| Crystal | System | Method | Remark | Log10 of the uptake rate on Ru(0001) over that on SiOCH (150 °C) | Log10 of the uptake rate on Ru(0001) over that on SiOCH (250 °C) | Log10 of the uptake rate on Ru(0001) over that on SiOCH (350 °C) |
|---|---|---|---|---|---|---|
| bare Ru(0001) vs. methylated a-SiO₂ as a SiOCH model (2.8 nm⁻² Si-CH₃, 1.4 nm⁻² OH) | initial uptake of bis(cyclopentadienyl)ruthenium after the inhibitor bis(dimethylamino)dimethylsilane (100 Pa; a layer with a one-molecule gap in each cell wherever it stays, which leaves SiOCH with none), precursor at 10 Pa | transition-state theory on optB88-vdW//r²SCAN+rVV10 (no better than guessing on published processes) | r2SCAN+rVV10 missed its lab check on sticking probabilities; first steps on ideal surfaces, not a film's selectivity; one patch of a glass that a learned potential made; the slab may have a lower form; this approach missed its lab check on selectivity; uptake on Ru(0001) is rough; uptake on SiOCH may be too low | 19.1 | 15.3 | 12.8 |